When Co6Ta7 mu phase (under an applied pressure of 1.5 GPa) is calculated with r2SCAN, the density of states N(E) averaged over approximately E_F ± 0.4 eV is 0.965 states/eV per atom.
When monoclinic CdClO2Sb [No. 12] is calculated with MACE-MPA-0 (machine-learned potential), the V/N is 18 Å³/atom.